Calculated properties

| formula | theory | remark | log10 of the reverse rate constant in s⁻¹ at 300 °C, per site at unit coverages |
|---|---|---|---|
| surface reaction MoO(CH3)Cl2_ads → Mo(CH3)Cl2_ads + O_ads on single-crystal Mo(110) | harmonic transition-state theory on r2SCAN+rVV10//rev-vdW-DF2 | the same calculation in rev-vdW-DF2 missed its lab check on barriers; an earlier saddle may be higher; further bonds break past the saddle | 8.7 |